Calculated properties

With r2SCAN with HSE06 band edges, we obtain for Sn-site Nb in AlSnSbO6 (P-31c) (in the growth that favours it most) (remark: further charges may be stable) a formation energy with the Fermi level at midgap of -0.64 eV.